First-principles data

Compound & Space group & Case & Functional & Remark & Result \\
\hline
ullmannite-type NiSbSe & - & (001) face, film thickness 6.0 Å & WC & - & WF 4.6 eV \\
Ti3SeS2 & Cm & - & GFN1-xTB (tight binding) & - & density of electronic states g(E) within roughly 0.4 eV on either side of the Fermi level 2.388 states/eV per atom \\
TiTe2 & R3m & - & rev-vdW-DF2 & doubtful & density of electronic states g(E) within roughly 0.2 eV on either side of the Fermi level 0.538 states/eV per atom \\
Cd3HgZnTe5 & R3m & (11-20) surface, 4.6 Å film & GGA-PBE & - & E_vac − E_VBM 5.4 eV \\